Calculated properties

Calculations on a (100) slab of orthorhombic LaMn2NSi in Cmcm, No. 63 (5.7 Å film) with HSE (remark: not the ground state) yield a net magnetization of 1.29 Bohr magnetons per atom. With rVV10, we obtain for a neutral La vacancy defect in orthorhombic La2Ni9Si in Cmmm, No. 65 (36-atom cell, from the pure elements) (remark: doubtful: it includes the strain energy of another functional's geometry) a formation enthalpy of 3.88 eV. Calculations on a neutral Au vacancy defect in tetragonal AuCaF4 in I4/mcm, No. 140 (24-atom cell) with GGA-PBEsol (remark: doubtful: the average over energy may be far from the value at the Fermi level itself, and can even change the other way) yield a N(E) within ~0.4 eV of EF of 0.313 states/eV per atom. With r²SCAN, we obtain for Ge2Si3 in I41 a unit cell dimension a of 8.739 Å and a c-axis length of 5.528 Å. With GGA-PBEsol, we obtain for orthorhombic CaCuLaNi in Amm2, No. 38 a volume per atom of 22.2 Å^3/atom. Calculations on a neutral Si-on-Ni antisite in Ca3Ni4Si4 in I-43m (33-atom cell, from the pure elements) with optB86b-vdW (remark: doubtful: it includes the strain energy of another functional's geometry) yield a formation enthalpy of 1.12 eV. With HSE, we obtain for orthorhombic Cd2Ge4MnRe5 in Cmmm, No. 65 (remark: not the ground state) a bulk modulus of 167 GPa. With r²SCAN, we obtain for a neutral Rh-on-Co antisite in hexagonal CoRh3 in P63/mmc, No. 194 (24-atom cell) a mean radial displacement of the defect's first coordination shell (positive outward) of 0.021 Å and a largest atomic shift in the host crystal of 0.023 Å. Calculations on rhombohedral C4MoTi2V in R3m, No. 160 with r²SCAN yield a unit cell dimension a of 3.027 Å and a c-axis length of 29.80 Å. With GGA-PBEsol, we obtain for a neutral Fe vacancy defect (next to 2 Fe and 10 Pd) in orthorhombic Fe3Pd5 in Cmmm, No. 65 (32-atom cell, Pd-rich) a formation enthalpy of 1.24 eV. With GGA-PBEsol, we obtain for tetragonal Bi2CsMg4Sb in P4/mmm, No. 123 a theoretical widest gap in the density of states around EF of 0.769 eV and a theoretical energy separation between the highest filled and lowest empty states of 0.769 eV. Calculations on a (100) slab of monoclinic Au3CoCu2Sn6 in C2/m, No. 12 (6.5 Å film) with r2SCAN+rVV10 yield a work function Φ of 4.72 eV. Calculations on a (11-20) slab of hexagonal PdSn in P63/mmc, No. 194 (6.1 Å film) with EV93 yield a N(E) within ~0.2 eV of EF of 0.481 states/eV per atom. With GGA-PBEsol, we obtain for trigonal AlAsInSb in P3m1, No. 156 a G_VRH of 26.04 GPa, a Young's modulus E in the Hill approximation of 67.32 GPa, an elastic stiffness constant C11 of 92.13 GPa, an elastic stiffness constant C12 of 39.53 GPa, an elastic stiffness constant C13 of 28.40 GPa and an elastic stiffness constant C33 of 110.3 GPa. Calculations on hexagonal CN2Zr3 in P-6m2, No. 187 with HSE12s yield a N(E) within ~0.4 eV of EF of 0.215 states/eV per atom. With HSE, we obtain for Ge substituting for Se in wurtzite ZnSe in P63mc (1 in 18) a unit cell dimension a of 4.018 Å, a c-axis length of 6.669 Å, an average distance from the dopant site to its 4 nearest neighbors of 2.530 Å and a ΔV/V (per-atom volumes) of 0.546 %. Calculations on Hg at the Ga position (site 2 of 2) in monoclinic AlAs4Ga2In in Pm, No. 6 (1 in 8) with r²SCAN yield a substitutional energy of 1.70 eV. Calculations on a (110)-oriented slab of MnN3SrZr (about 9 Å thick (on the ordered crystal's own axes), with Pb for the outermost Sr) with HSE yield a maximum site-projected spin moment of 2.854 μ_B. Calculations on Sb at the Mo position in rhombohedral MoS2Te2W in R3m, No. 160 (1 in 4) with rVV10 (remark: doubtful: the moment doesn't fit the electron count, so bands are partly filled on this k-mesh) yield a M_tot per cell of 0.556 μ_B and a maximum site-projected spin moment of 0.072 μ_B. Calculations on an atomically thin sheet of monoclinic I6Mg2V in C2/m, No. 12 (2 layers) with r2SCAN+D3(BJ) yield an average nearest-neighbor distance of 2.883 Å, an out-of-plane distance between the outermost atoms of 10.26 Å and an average interlayer distance d of 6.888 Å. Calculations on a (100) slab of orthorhombic Co2Ga5La in Immm, No. 71 (7.9 Å film) with HSE yield a N(E) within ~0.2 eV of EF of 0.539 states/eV per atom. With r²SCAN, we obtain for a (110) slab of orthorhombic Al2GaP3 in Cmc21, No. 36 (7.6 Å film) a surface energy per unit area of 0.90 J/m². Calculations on a neutral Ba interstitial in BaIrPtO6 in P312 (27-atom cell, from the pure elements) with SevenNet-0 (machine-learned potential) yield a formation enthalpy of -3.43 eV. With r2SCAN+rVV10, we obtain for neutral interstitial H in monoclinic Ge2MgO7Zr in C2, No. 5 (33-atom cell, from the pure elements) a formation enthalpy of 2.39 eV.